compound	system	functional	remark	result
amorphous indium gallium zinc oxide with an atomic ratio of In:Ga:Zn = 3:2:1	In atom (with a share of the trapped electrons; neighbours O at 2.04, 2.08, 2.18 and 2.24 Å; H at 2.27 Å; nearest metal In at 2.97 Å; 2.27 Å from the defect) at an O vacancy holding one H (charge -1; as H on metal; the missing O was bonded to 1 In, 2 Ga and 1 Zn; nearest metals Ga at 1.8 Å, Ga at 2.2 Å, In at 2.5 Å, Ga at 3.0 Å and Zn at 3.2 Å)	LAK on r²SCAN geometries	such values missed their lab check, which had only other elements; a learned potential made the glass; it may ionize in a larger cell; metals trap two of the electrons, and in HSE06 such forms are almost never as stable as charge +1; includes a lasting rearrangement of the glass; the sign means little, as η is near 1	¹¹⁵In NQCC (C_Q) -330 MHz; EFG asymmetry parameter η 0.92
amorphous In-Ga-O with In:Ga = 2:1	In atom (bonded to 6 O; 3.50 Å from the defect) at an O vacancy holding two H (charge 0; as two H on metals; the missing O was bonded to 1 In and 2 Ga; nearest metals Ga at 2.0 Å, Ga at 2.1 Å, In at 2.4 Å, In at 2.9 Å and Ga at 3.6 Å)	r2SCAN meta-GGA	such values missed their lab check, which had only other elements; a learned potential made the glass	¹¹⁵In NQCC (C_Q) -228 MHz; EFG asymmetry parameter η 0.88
amorphous phase of InGaZnO4 (3 K/ps quench)	In atom (bonded to 5 O; 3.53 Å from the defect) at an O vacancy holding one H (charge -1; as H on metal; the missing O was bonded to 2 In and 1 Zn; nearest metals In at 1.8 Å, In at 1.9 Å, Zn at 2.2 Å, Ga at 3.3 Å and Zn at 3.5 Å)	LAK on r²SCAN geometries	such values missed their lab check, which had only other elements; a learned potential made the glass; it may ionize in a larger cell; metals trap two of the electrons, and in HSE06 such forms are almost never as stable as charge +1	¹¹⁵In NQCC (C_Q) 270 MHz
amorphous indium gallium zinc oxide with an atomic ratio of In:Ga:Zn = 2:1:3	In atom (bonded to 6 O at 2.08 to 2.48 Å), quenched structure 6, no defects	HSE06 on r²SCAN geometries	such values missed their lab check, which had only other elements; a learned potential made the glass	¹¹⁵In NQCC (C_Q) -217 MHz
amorphous In-Zn-O with In:Zn = 5:1	In atom (bonded to 5 O; 3.80 Å from the defect) at interstitial H (charge +1; as a hydroxyl; nearest metals In at 2.4 Å, In at 2.6 Å, Zn at 2.8 Å, In at 2.8 Å and In at 2.8 Å)	LAK on r²SCAN geometries	such values missed their lab check, which had only other elements; a learned potential made the glass	¹¹⁵In NQCC (C_Q) -193 MHz
amorphous In-Zn-O with In:Zn = 1:1	In atom (bonded to 5 O; 3.34 Å from the defect) at an O vacancy (charge +2; the missing O was bonded to 3 In and 1 Zn; nearest metals Zn at 1.8 Å, In at 2.5 Å, In at 2.7 Å, In at 2.7 Å and Zn at 3.0 Å)	LAK on r²SCAN geometries	such values missed their lab check, which had only other elements; a learned potential made the glass; includes a lasting rearrangement of the glass	¹¹⁵In NQCC (C_Q) -98 MHz
amorphous In-Ga-O with In:Ga = 3:1	In atom (bonded to 5 O; to 6 O without the defect; 2.58 Å from the defect) at an O vacancy (charge 0; the missing O was bonded to 4 In; nearest metals In at 1.8 Å, In at 2.0 Å, In at 2.4 Å, In at 2.6 Å and In at 3.3 Å)	r2SCAN meta-GGA	such values missed their lab check, which had only other elements; a learned potential made the glass; it may ionize in a larger cell; the sign means little, as η is near 1	¹¹⁵In NQCC (C_Q) -156 MHz; EFG asymmetry parameter η 0.93
amorphous indium gallium zinc oxide with an atomic ratio of In:Ga:Zn = 3:1:2	In atom (with a share of the trapped electrons; neighbours O at 2.12, 2.23, 2.33, 2.47 and 2.53 Å; nearest metal In at 3.02 Å; 4.18 Å from the defect) at interstitial H (charge -1; as a hydroxyl; nearest metals Zn at 2.4 Å, Zn at 2.5 Å, Ga at 2.9 Å, Ga at 3.2 Å and In at 3.3 Å)	LAK on r²SCAN geometries	such values missed their lab check, which had only other elements; a learned potential made the glass; it may ionize in a larger cell; metals trap two of the electrons, and in HSE06 such forms are almost never as stable as charge +1; includes a lasting rearrangement of the glass	¹¹⁵In NQCC (C_Q) -370 MHz; EFG asymmetry parameter η 0.46
amorphous In-Ga-Zn oxide (In:Ga:Zn = 2:3:1)	In atom (with a share of the trapped electrons; neighbours O at 2.09, 2.16, 2.27 and 2.50 Å; nearest metal In at 2.92 Å; 1.61 Å from the defect) at an O vacancy holding one H (charge -1; as H on metal; the missing O was bonded to 2 In and 2 Ga; nearest metals In at 1.6 Å, In at 2.1 Å, Ga at 2.2 Å, Ga at 2.3 Å and Zn at 3.4 Å)	LAK on r²SCAN geometries	such values missed their lab check, which had only other elements; a learned potential made the glass; metals trap two of the electrons, and in HSE06 such forms are almost never as stable as charge +1	¹¹⁵In NQCC (C_Q) -247 MHz; EFG asymmetry parameter η 0.53
amorphous In-Ga-O with In:Ga = 1:1	In atom (bonded to 5 O; 3.89 Å from the defect) at interstitial H (charge +1; as a hydroxyl; nearest metals Ga at 2.3 Å, Ga at 2.4 Å, Ga at 2.7 Å, Ga at 2.8 Å and In at 2.9 Å)	LAK on r²SCAN geometries	such values missed their lab check, which had only other elements; a learned potential made the glass	¹¹⁵In NQCC (C_Q) 262 MHz
amorphous indium gallium zinc oxide with an atomic ratio of In:Ga:Zn = 4:1:1	In atom (bonded to 6 O at 2.07 to 2.36 Å), quenched structure 6, no defects	r2SCAN meta-GGA	such values missed their lab check, which had only other elements; a learned potential made the glass; the sign means little, as η is near 1	¹¹⁵In NQCC (C_Q) -143 MHz; EFG asymmetry parameter η 0.92
amorphous In-Zn-O with In:Zn = 1:2	In atom (bonded to 6 O; 3.25 Å from the defect) at an O vacancy (charge +2; the missing O was bonded to 2 In and 2 Zn; nearest metals Zn at 2.2 Å, Zn at 2.7 Å, In at 2.8 Å, In at 3.0 Å and Zn at 3.1 Å)	HSE06 on r²SCAN geometries	such values missed their lab check, which had only other elements; a learned potential made the glass	¹¹⁵In NQCC (C_Q) 295 MHz
amorphous indium gallium zinc oxide with an atomic ratio of In:Ga:Zn = 10:1:1	In atom (bonded to 5 O at 2.02 to 2.19 Å), quenched structure 6, no defects	HSE06 on r²SCAN geometries	such values missed their lab check, which had only other elements; a learned potential made the glass	¹¹⁵In NQCC (C_Q) -93 MHz
glassy In2O3	In atom (bonded to 6 O; to 5 O without the defect; 2.52 Å from the defect) at interstitial H (charge -1; as a hydroxyl; nearest metals In at 2.5 Å, In at 2.7 Å, In at 2.9 Å, In at 2.9 Å and In at 3.1 Å)	LAK on r²SCAN geometries	such values missed their lab check, which had only other elements; a learned potential made the glass; the structure isn't a minimum in HSE06; it may ionize in a larger cell; metals trap two of the electrons, and in HSE06 such forms are almost never as stable as charge +1	¹¹⁵In NQCC (C_Q) -135 MHz
amorphous In-Ga-O with In:Ga = 1:2	In atom (bonded to 5 O at 2.02 to 2.28 Å), quenched structure 6, no defects	r2SCAN meta-GGA	such values missed their lab check, which had only other elements; a learned potential made the glass	¹¹⁵In NQCC (C_Q) 344 MHz; EFG asymmetry parameter η 0.55
amorphous indium gallium zinc oxide with an atomic ratio of In:Ga:Zn = 3:1:1	In atom (bonded to 6 O; 3.85 Å from the defect) at an O vacancy holding one H (charge -1; as H on metal; the missing O was bonded to 4 In; nearest metals In at 2.2 Å, In at 2.3 Å, In at 2.5 Å, In at 2.6 Å and Ga at 3.5 Å)	r2SCAN meta-GGA	such values missed their lab check, which had only other elements; a learned potential made the glass; it may ionize in a larger cell; metals trap two of the electrons, and in HSE06 such forms are almost never as stable as charge +1; the sign means little, as η is near 1	¹¹⁵In NQCC (C_Q) 195 MHz; EFG asymmetry parameter η 0.98
amorphous indium gallium zinc oxide with an atomic ratio of In:Ga:Zn = 2:1:1	In atom (bonded to 5 O; 3.31 Å from the defect) at an O vacancy with one H 2.3 Å away (charge -1; as H on metal; the missing O was bonded to 1 In, 1 Ga and 1 Zn; the metals nearest to the vacant site are Ga at 1.6 Å, In at 1.8 Å, Zn at 2.6 Å, Zn at 2.9 Å and Ga at 3.4 Å)	HSE06 on r²SCAN geometries	such values missed their lab check, which had only other elements; a learned potential made the glass; metals trap two of the electrons, and in HSE06 such forms are almost never as stable as charge +1	¹¹⁵In NQCC (C_Q) 295 MHz
amorphous indium gallium zinc oxide with an atomic ratio of In:Ga:Zn = 2:1:2	In atom (bonded to 5 O at 2.09 to 2.26 Å), quenched structure 7, no defects	HSE06 on r²SCAN geometries	such values missed their lab check, which had only other elements; a learned potential made the glass	¹¹⁵In NQCC (C_Q) 146 MHz
amorphous In-Ga-Zn oxide (In:Ga:Zn = 5:1:6)	In atom (bonded to 5 O; 3.64 Å from the defect) at interstitial H (charge +1; as a hydroxyl; nearest metals Zn at 2.4 Å, In at 2.5 Å, In at 2.6 Å, In at 2.7 Å and In at 3.0 Å)	HSE06 on r²SCAN geometries	such values missed their lab check, which had only other elements; a learned potential made the glass; the structure isn't a minimum in HSE06	¹¹⁵In NQCC (C_Q) 244 MHz
amorphous In-Zn oxide (In:Zn = 2:1)	In atom (bonded to 5 O; to 6 O without the defect; 2.57 Å from the defect) at an O vacancy holding two H (charge +2; as one H on metal and a hydroxyl; the missing O was bonded to 3 In and 1 Zn; nearest metals In at 2.1 Å, In at 2.1 Å, In at 2.6 Å, Zn at 2.9 Å and In at 3.2 Å)	HSE06 on r²SCAN geometries	such values missed their lab check, which had only other elements; a learned potential made the glass	¹¹⁵In NQCC (C_Q) 305 MHz
amorphous indium gallium zinc oxide with an atomic ratio of In:Ga:Zn = 1:1:2	In atom (bonded to 5 O at 2.07 to 2.20 Å), quenched structure 7, no defects	r2SCAN meta-GGA	such values missed their lab check, which had only other elements; a learned potential made the glass	¹¹⁵In NQCC (C_Q) 129 MHz; EFG asymmetry parameter η 0.84
amorphous indium gallium zinc oxide with an atomic ratio of In:Ga:Zn = 1:2:1	In atom (bonded to 6 O at 2.13 to 2.34 Å), quenched structure 6, no defects	HSE06 on r²SCAN geometries	such values missed their lab check, which had only other elements; a learned potential made the glass	¹¹⁵In NQCC (C_Q) 170 MHz
amorphous In-Zn oxide (In:Zn = 1:3)	In atom (with a share of the trapped electrons; neighbours O at 2.12, 2.17, 2.19 and 2.29 Å; nearest metal In at 2.88 Å; 2.2 Å from the defect) at an O vacancy holding one H (charge -1; as H on metal; the missing O was bonded to 2 In and 1 Zn; nearest metals Zn at 1.9 Å, In at 2.1 Å, In at 2.2 Å, Zn at 2.6 Å and Zn at 2.9 Å)	r2SCAN meta-GGA	such values missed their lab check, which had only other elements; a learned potential made the glass; it may ionize in a larger cell; metals trap two of the electrons, and in HSE06 such forms are almost never as stable as charge +1	¹¹⁵In NQCC (C_Q) 166 MHz; EFG asymmetry parameter η 0.61
amorphous indium gallium zinc oxide with an atomic ratio of In:Ga:Zn = 4:2:3	In atom (bonded to 5 O; 3.79 Å from the defect) at an O vacancy holding one H (charge -1; as H on metal; the missing O was bonded to 2 In and 1 Ga; nearest metals In at 1.8 Å, In at 1.8 Å, Ga at 2.1 Å, In at 3.1 Å and Ga at 3.2 Å)	HSE06 on r²SCAN geometries	such values missed their lab check, which had only other elements; a learned potential made the glass; it may ionize in a larger cell; metals trap two of the electrons, and in HSE06 such forms are almost never as stable as charge +1	¹¹⁵In NQCC (C_Q) -302 MHz